## neutral Ni atom interacting with a neutral Ge atom in vacuum, different orbitals for different spins, lowest state found
scalar-relativistic Hartree-Fock results
remark: unlike r2SCAN's
N↑ − N↓ at 1.2 Å separation: 4
N↑ − N↓ at 1.3 Å separation: 4
N↑ − N↓ at 1.4 Å separation: 4
N↑ − N↓ at 1.5 Å separation: 4
N↑ − N↓ at 1.6 Å separation: 4
N↑ − N↓ at 1.8 Å separation: 4

## rutile SnO2 (P42/mnm), point defect Al(Sn), charge +1, spin 1, about C1 symmetry, nucleus: O with 1 Al at 2.09 Å and 2 Sn at 2.21 to 2.23 Å, with the most spin, mean of 2 alike
DD-PBE0 on HSE06 geometries results
a_iso(¹⁷O): -26.6 MHz
¹⁷O anisotropic HFCC A_aniso (A∥ = A_iso + 2A_aniso): -65.1 MHz
¹⁷O nuclear quadrupole coupling e²Qq/h: -13.3 MHz
atomic spin population (Voronoi partitioning): 0.902 electrons

## gaseous BMe(NH3)⁺, doublet, cation of: ammine(methyl)boron
ωB97X-D3(BJ) results
E_ZPE: 2.119 eV

## gas-phase dissociative electron attachment e⁻ + AlH2(OiPr) → AlH2⁻ + OiPr
ωB97M-V//ωB97X-D3(BJ) results
remark: not checked against measurements
thermochemical threshold at 0 K: 3.93 eV

## freestanding (101)-oriented tetragonal HfO2 (P42/nmc) thin film with a thickness of 8 cation layers, each surface loses 4 O per 45 Å² cell and gains 2 F per O lost, hkl referred to a 3.6 × 3.6 × 5.2 Å cell
LDA on r²SCAN+rVV10 geometries results
remark: not checked against measurements
energy of the parent bulk crystal relative to the bulk monoclinic (P21/c) phase: 114.6 meV per cation

## aqueous conversion of [TeCl(OH)3(H2O)2] (distorted octahedral, singlet) to [TeCl(OH)3] (seesaw, singlet), H₂O(l) used to balance the equation
r²SCAN-D4/SMD//B3LYP-D4 with no outer waters results
remark: not checked against measurements
standard free energy change ΔG° at 25 °C: -15.0 kJ mol⁻¹

## single Hf atom on freestanding pristine monolayer ZrS2 in the 1T phase
RPBE on r²SCAN+rVV10 geometries results
remark: the same calculation in r2SCAN+rVV10 missed its lab check; may not be converged
depth of the deepest binding site below the free-atom energy (positive if bound): 4.97 eV
relative energy of the permeation transition state (reference: isolated atom): -3.06 eV

## the reaction SiHN(CH3)2* → N(CH3)2* + SiH* on Si-terminated tetragonal MoSi2(112)
rev-vdW-DF2 results
length of the breaking N-Si bond in the transition state: 2.47 Å
TS imaginary mode frequency with a frozen slab (absolute value): 34 cm-1
Q_ads^TS (Bader, net): -0.63 e
zero-point energy correction to the forward activation energy: -0.03 eV

## diamond cubic Si (Fd-3m), interstitial Ta, net spin 2 μB at charge +1 and 1 μB at charge 0
DD-r²SCAN results
remark: the spin is unsure; such barriers missed their lab check, and real ones can be far lower
Marcus activation energy for electron capture by the defect in charge state +1: 0.72 eV
Marcus barrier for valence-band hole capture by the 0 charge state: 0.83 eV

## B1-phase GaN with Zn occupying 16.7% and Hf occupying 16.7% of cation sites, σ = 0, single SQS configuration, Ga32Zn8Hf8N48
GGA-PBEsol results
remark: the same calculation in HSE06 missed its lab check
calculated bandgap energy (counting any defect levels): 1.24 eV

## amorphous In-Ga-Zn-O (In:Ga:Zn = 1:2:1), metal with a share of the trapped electrons at interstitial H (charge -1; with two electrons trapped on metals)
LAK ΔSCF on r²SCAN geometries results
remark: not checked against measurements; a learned potential made the glass; without the cell's charged background, about 0.2 eV higher per unit of positive charge; some sites may ionize in a larger cell; some sites include a lasting rearrangement of the glass; most sites are probably less stable than at charge +1
average Zn 2p chemical shift at 4 zinc sites from the mean zinc binding energy in the defect-free film: -0.32 eV
minimum Zn 2p core-level binding-energy shift over 4 Zn sites (relative to the Zn mean in the defect-free film): -0.66 eV
Zn 2p core-level binding energy shift relative to the Zn average in the defect-free film (maximum over 4 sites where the atom is Zn): 0.12 eV

## bare molybdenum(110), H2O adsorbed on a full inhibitor layer of 3-hexyne (bound by hexyne → C6H9* + ½ H2; 3.3 per nm²), in-plane cell area 1.54 nm²
r²SCAN+rVV10 results
nearest-neighbor distance from the molecule's O to surface Mo: 2.25 Å
maximum fractional increase in the molecule's O-H bond length upon adsorption: 4 %
net Bader charge on the adsorbed molecule: -0.06 e

## β-Si3N4 (0001) surface without adsorbates, Cl atom (bonded to Si of the surface) of reacted AlMe2Cl (split into Al (on N), 2 × CH3 (on Si) and Cl (on Si)), θ = 0.67 nm⁻²
r²SCAN ΔSCF on r²SCAN+rVV10 geometries results
remark: its lab check passed, but had no case like this; the surface is metastable, as it has a lower form; other products may be lower
Cl 2p3/2 BE (vs. E_vac of the adsorbate-free surface, one-point calibration to experiment): 205.07 eV

## dissociative electron attachment to gas-phase SiHF2Cl yielding H⁻ and SiF2Cl
ωB97M-V//ωB97X-D3(BJ) results
remark: not checked against measurements
thermochemical threshold at 0 K: 3.39 eV

## freestanding (0001)-oriented film of wurtzite GaN (P63mc, 6 cation layers thick), 2×2 slab, positive and negative faces covered with NH2⁻ and H⁺, respectively, at 3 per 35 Å² each
PBEsol on r²SCAN+rVV10 geometries results
remark: not checked against measurements; sensitive to the arrangement of H
vacuum level step across the film (positive-polarization side minus negative-polarization side): 1.40 eV

## transition state of the gas-phase reaction Hf(N(CH3)2)4 + SiH3NHSiH3 → Hf(N(SiH3)2)(N(CH3)2)3 + HN(CH3)2, singlet path; second reactant: a molecular model of an imide bridge; surface modeled: silicon nitride
ωB97X-D3(BJ) results
r_H–N (forming bond): 1.42 Å
Mayer bond order of the incipient H···N bond: 0.31